compound & space group & system & functional & remark & result \\
\hline
tetragonal SrNiRuGe2 & I-4m2, tetragonal & (100)-plane biaxial strain: -1.6% & r2SCAN-L & - & density of states N(E) averaged over approximately EF ± 0.2 eV 0.366 states/eV per atom; total energy per atom referenced to zero strain 5.374 meV atom⁻¹; mean in-plane stress σ∥ (positive = tensile) -2.179 GPa \\
3R-Lu2CCl2 & - & under 1 GPa pressure & TASK & doubtful & hole effective mass (harmonic mean over directions) 1.077 m_0 \\
trigonal Ag2Ni & P-3m1, trigonal & at the lattice parameters of Pt2Ni & vdW-DF2 & - & density of states N(E) averaged over approximately EF ± 0.2 eV 0.750 states/eV per atom; average band velocity magnitude at EF 4.119 10⁵ m/s \\
tetragonal InMoIr2 & P4/mmm, tetragonal & - & r2SCAN & - & density of states N(E) averaged over approximately EF ± 0.2 eV 0.469 states/eV per atom; average band velocity magnitude at EF 6.533 10⁵ m/s \\
tetragonal W4Ag & I4/m, tetragonal & - & HSE06 & - & bulk modulus B0 269 GPa \\
tetragonal Ba2Fe2OSe2Br2 & I4/mmm, tetragonal & - & PBEsol+DMFT & - & largest paramagnetic-state d-shell local moment at long times 3.863 μB; maximum equal-time d-shell moment 3.883 μB \\
hexagonal PtNi3Ge2 & P-6m2, hexagonal & - & WC & doubtful: it includes the strain energy of another functional's geometry & enthalpy of formation -0.25 eV/atom \\
monoclinic Mg5CoS6 & C2/m, monoclinic & - & PET-OMat-S (machine-learned potential) & without LO-TO splitting & highest Γ-point phonon frequency 321 cm^-1 \\
tetragonal FeSi2 & I4/mmm, tetragonal & - & HISS & - & net magnetization 0.66 Bohr magnetons per atom \\
tetragonal CuAlSeS & P-4, tetragonal & - & HSE06 & - & theoretical VBM–CBM gap 2.75 eV \\
CaReF6 & R-3 & - & HSE06 & - & largest atomic spin magnetic moment 2.698 μB; median photon energy of the optical transitions 13.62 eV \\
C8H7BrO2 & P-1 & at 2 GPa & HSE06+D3(BJ) & - & theoretical min. direct gap 3.250 eV \\
monoclinic Pb2GeTe4 & P21/m, monoclinic & - & r2SCAN & - & D_calc 6.837 g/cm³; ⟨dNN⟩ 2.746 Å; a 7.622 Å; lattice parameter b 7.540 Å; c-axis length 8.828 Å; cell angle beta (conventional cell) 107.3 degrees \\
monoclinic ZnPb2SnS4 & C2/m, monoclinic & - & PET-OMat-S (machine-learned potential) & doubtful: it relaxed to a cell whose proportions differ from the given one's by over 8% & softest optical mode frequency at q = 0 (negative if unstable) -65.65 cm^-1 \\
Sc2CoSn & P4/mmm & - & HSE06 & - & theoretical VBM–CBM gap 0.00 eV \\
rhombohedral NaLi2Rh3Te6 & R-3, rhombohedral & - & PBEsol & without LO-TO splitting & highest Γ-point phonon frequency 223 cm^-1 \\
tetragonal Zr2Sn & I4/mmm, tetragonal & - & PBEsol & - & density of states N(E) averaged over approximately EF ± 0.2 eV 0.678 states/eV per atom; total-energy difference E − E_I4/mcm -41.49 meV atom⁻¹ \\
orthorhombic Sc2O2Se & Immm, orthorhombic & - & MACE-MPA-0 (machine-learned potential) & - & V/N 17.0 Å³/atom \\
trigonal SnGeSi10 & P3m1, trigonal & - & GFN1-xTB (tight binding) & - & softest optical mode frequency at q = 0 (negative if unstable) 35.75 cm^-1 \\
rhombohedral Al3NO7 & R3m, rhombohedral & - & RPA@r2SCAN & - & enthalpy of formation -2.19 eV/atom \\
alpha-NbO2 & I41/a, tetragonal & (001)-plane biaxial strain: +1% & HSE06 & - & softest optical mode frequency at q = 0 (negative if unstable) 77.35 cm^-1 \\
monoclinic Y4Pb3Si5 & C2, monoclinic & - & optPBE-vdW & - & density of states N(E) averaged over approximately EF ± 0.4 eV 0.470 states/eV per atom \\
La5Pb4 & C2/m & - & BEEF-vdW & - & theoretical VBM–CBM gap 0.00 eV \\
tetragonal Ti4RuFe3 & I4/mmm, tetragonal & ordering with I4/mmm symmetry, 50% of pairs unlike & r2SCAN & - & D_calc 7.238 g/cm³; ⟨dNN⟩ 2.569 Å; a 4.209 Å; c-axis length 23.83 Å \\
Fe2Ni7 & P-62m & -2.4% biaxial strain in the (10-10) plane & EAM (force field) & - & total energy per atom referenced to zero strain 15.62 meV atom⁻¹; mean in-plane stress σ∥ (positive = tensile) -10.36 GPa \\
rhombohedral Co3Sn2AgIn2 & R3m, rhombohedral & at the lattice parameters of Co3Ni2AgIn2 & r2SCAN+rVV10 & - & theoretical VBM–CBM gap 0.00 eV \\
Cs2SiS3 & C2/m & +2% uniaxial strain along [100] & HSE06 & - & theoretical min. direct gap 4.089 eV; total energy per atom referenced to zero strain 0.854 meV atom⁻¹; σ (uniaxial, tension positive) 0.427 GPa \\
orthorhombic ordered LaP0.25Sb0.25As0.5 & Cmmm, orthorhombic & (001)-plane biaxial strain: -2.25% & CHGNet 0.3.0 (machine-learned potential) & - & V/N 29.5 Å³/atom \\
orthorhombic ordered YSc0.5Ga0.5N2 & Cmmm, orthorhombic & - & PBEsol & - & enthalpy of formation -1.35 eV/atom \\
B2Sc3N4P & I-4m2 & - & PET-OMAD-S (machine-learned potential) & - & V/N 11.8 Å³/atom \\
orthorhombic N & Immm, orthorhombic & under 3 GPa pressure & HSE06+D3 & doubtful & hole effective mass (harmonic mean over directions) 3.522 m_0 \\
PdNiAu6 & I4/mmm & - & PBEsol & - & V/N 15.9 Å³/atom \\